Computed values

* Mo_Si in NiSi(010) (Ni/Si-terminated, site depth 1.6 Å), cell edges b₀ < a₀ < c₀: rev-vdW-DF2 (remark: a host atom moved far off its site; metastable, as a structure with a displaced host atom lies lower) Mo height above the topmost atoms of the clean surface -1.34 Å, Mo off-centering distance 0.67 Å, d_min(Mo–Ni) 2.38 Å, d_min(Mo–Si) 2.40 Å, Mo Bader charge 0.37 e, maximum host-atom displacement 1.50 Å